According to optB88-vdW, TiTa₂NiSi₄ in Pmm2 (under an applied pressure of 3 GPa) has a density of states within about 0.2 eV of the Fermi level of 0.667 states/eV per atom.
At the r2SCAN+rVV10 level, TiB in Pnma (uniaxial [100] strain of +1.5%) shows a density of states within about 0.2 eV of the Fermi level of 0.453 states/eV per atom, an energy relative to the unstrained cell of 2.919 meV/atom and a uniaxial stress, positive in tension of 5.958 GPa.
At the DFT (PBEsol) level, ZrNb₃N₄ in Pm3̄m shows a density of states within about 0.2 eV of the Fermi level of 0.466 states/eV per atom.
At the DFT-LDA level, Hf₄CoGa₃ in Pmm2 shows a density of states within about 0.2 eV of the Fermi level of 0.632 states/eV per atom.
At the rev-vdW-DF2 level, WOCl₂ in C2/m (under an applied pressure of 3 GPa) shows a density of states within about 0.2 eV of the Fermi level of 0.248 states/eV per atom.
At the vdW-DF2 level, Rh₈Cu in I4/mmm (under an applied pressure of 12 GPa) shows a density of states within about 0.2 eV of the Fermi level of 1.905 states/eV per atom.
At the DFT (PBEsol) level, Y2C electride in R-3m (+3.38% shear strain between [11-20] and [0001]) shows a density of states within about 0.2 eV of the Fermi level of 0.924 states/eV per atom, a mean Fermi velocity of 2.287 10⁵ m/s, an energy relative to the unstrained cell of 0.838 meV/atom and a shear stress of 0.389 GPa.
According to MS2, MgIr2CoC in P4/mmm has a density of states within about 0.2 eV of the Fermi level of 0.308 states/eV per atom, a spin polarisation near the Fermi level of -48.45 % and a largest spin moment on one atom of 1.573 μB.